First-principles data

DFT-HSE06 gives tetragonal Cs2AlH4F (P4/mmm) a lowest photon energy hν with α ≥ 10 μm⁻¹ of 5.271 eV, a reflectivity R(λ = 589 nm) of 6.023 %, a n(589 nm) of 1.651, an imaginary refractive index (589 nm) of 0.000, a n(193 nm) of 1.960 and an imaginary refractive index (193 nm) of 0.453.
DFT-PBEsol predicts that orthorhombic bismuth tantalate (Cmcm) has a lowest photon energy hν with α ≥ 10 μm⁻¹ of 3.895 eV, a reflectivity R(λ = 589 nm) of 15.57 %, a n(589 nm) of 2.304, an imaginary refractive index (589 nm) of 0.000, a n(193 nm) of 2.433 and an imaginary refractive index (193 nm) of 1.320.
DFT-HSE06 gives triclinic Li2InAlSSe3 (P1) a lowest photon energy hν with α ≥ 10 μm⁻¹ of 4.101 eV, a reflectivity R(λ = 589 nm) of 15.20 %, a n(589 nm) of 2.278, an imaginary refractive index (589 nm) of 0.000, a n(193 nm) of 2.728 and an imaginary refractive index (193 nm) of 1.331.
WC gives Mg2SnSiAs4 (I-4) a lowest photon energy hν with α ≥ 10 μm⁻¹ of 1.807 eV, a reflectivity R(λ = 589 nm) of 43.29 %, a n(589 nm) of 4.330, an imaginary refractive index (589 nm) of 1.460, a n(193 nm) of 1.218 and an imaginary refractive index (193 nm) of 2.433.
HSE06+D3 gives orthorhombic AuSbS2 (Pnma) a lowest photon energy hν with α ≥ 10 μm⁻¹ of 2.194 eV, a reflectivity R(λ = 589 nm) of 36.77 %, a n(589 nm) of 4.058, an imaginary refractive index (589 nm) of 0.297, a n(193 nm) of 2.039 and an imaginary refractive index (193 nm) of 1.777.
PBE0-1/3 predicts that monoclinic Li4CdN2 (C2/m) ((0001) biaxial strain, ε∥ = +2.4%, ε⊥ = 0) has a lowest photon energy hν with α ≥ 10 μm⁻¹ of 4.069 eV, a reflectivity R(λ = 589 nm) of 15.67 %, a n(589 nm) of 2.311, a n(193 nm) of 1.920 and an imaginary refractive index (193 nm) of 1.260.
DFT-HSE06 gives rhombohedral NaCdF3 (R3c) (uniaxial [11-20] strain of -2%) a lowest photon energy hν with α ≥ 10 μm⁻¹ of 6.970 eV, a reflectivity R(λ = 589 nm) of 2.508 %, a n(589 nm) of 1.376, an imaginary refractive index (589 nm) of 0.000, a n(193 nm) of 1.572 and an imaginary refractive index (193 nm) of 0.026.
DFT-HSE06 predicts that HgWF6 (R-3) has a lowest photon energy hν with α ≥ 10 μm⁻¹ of 1.945 eV, a reflectivity R(λ = 589 nm) of 18.26 %, a n(589 nm) of 1.591, an imaginary refractive index (589 nm) of 1.036, a n(193 nm) of 2.914 and an imaginary refractive index (193 nm) of 1.710.
DFT-PBEsol gives tetragonal germanium diselenide (P4_12_12) ([100]–[001] shear strain: +1.5%) a lowest photon energy hν with α ≥ 10 μm⁻¹ of 1.677 eV, a reflectivity R(λ = 589 nm) of 41.56 %, a n(589 nm) of 3.824, an imaginary refractive index (589 nm) of 1.705, a n(193 nm) of 1.831 and an imaginary refractive index (193 nm) of 2.017. In the lab, unstrained GeSe2 (phase not stated) shows a refractive index of 2.83 (at 589 nm, middle principal value).
r²SCAN+D4 gives AgBC4As4 (P-43m) a lowest photon energy hν with α ≥ 10 μm⁻¹ of 2.945 eV, a reflectivity R(λ = 589 nm) of 17.83 %, a n(589 nm) of 2.462, an imaginary refractive index (589 nm) of 0.000, a n(193 nm) of 1.466 and an imaginary refractive index (193 nm) of 0.473.
DFT-r2SCAN predicts that monoclinic Mg2PbZnTe4 (Pm) (uniaxial [100] strain of +1.5%) has a lowest photon energy hν with α ≥ 10 μm⁻¹ of 2.241 eV, a reflectivity R(λ = 589 nm) of 30.60 %, a n(589 nm) of 3.448, an imaginary refractive index (589 nm) of 0.299, a n(193 nm) of 1.514 and an imaginary refractive index (193 nm) of 2.153.
DFT-PBEsol gives cubic ScB3N4 (P-43m) (P-43m ordered phase) a lowest photon energy hν with α ≥ 10 μm⁻¹ of 3.558 eV, a reflectivity R(λ = 589 nm) of 21.25 %, a n(589 nm) of 2.711, an imaginary refractive index (589 nm) of 0.000, a n(193 nm) of 2.563 and an imaginary refractive index (193 nm) of 0.994.